Simulation summary

HSE06 ΔSCF on r²SCAN geometries gives an In atom (with a share of the trapped electrons; neighbours O at 2.08, 2.10, 2.15 and 2.20 Å; nearest metal In at 2.77 Å; 2.77 Å from the defect) at interstitial H (charge -1; as a hydroxyl; nearest metals Ga at 2.5 Å, In at 2.5 Å, In at 2.7 Å, In at 2.7 Å and In at 2.8 Å) in amorphous indium-gallium oxide (1:1 In:Ga) (remark: not checked against measurements; a learned potential made the glass; it may ionize in a larger cell; metals trap two of the electrons, and in HSE06 such forms are almost never as stable as charge +1; includes a lasting rearrangement of the glass; without the cell's charged background, about 0.2 eV higher per unit of positive charge) a ΔBE(In 3d) relative to the In mean in the defect-free film of -0.39 eV.
PBEsol ΔSCF on r²SCAN+rVV10 geometries gives a surface Si atom (bonded to 4 O, and to Cl of the adsorbate; 1.4 Å below the adsorbate-free surface's top heavy atom) beside intact adsorbed HfCp2Cl2 on dried a-SiO₂ slab with a free OH coverage of 1.4 nm⁻² and strained Si exposed at the surface (adsorbed at an areal density of 0.69/nm²) (remark: its lab check passed, but had no case like this; one small patch, and a learned potential made the glass; the surface is metastable, as it has a lower form) a Si 2p3/2 core ionization energy (relative to the vacuum level of the surface with no adsorbate, calibrated using one experimental peak) of 109.23 eV and a ΔBE(Si 2p3/2) vs. the substrate peak of 0.66 eV.